Computed values

BaRuIn3 (Pm-3m) by SOGGA => electronic DOS in a window of about ±0.2 eV centered on the Fermi energy 0.600 states/eV per atom, polycrystalline shear modulus in the Voigt-Reuss-Hill approximation 34.27 GPa, modulus of elasticity (Hill average) 88.54 GPa, c11 184.2 GPa, c12 14.19 GPa, c44 16.65 GPa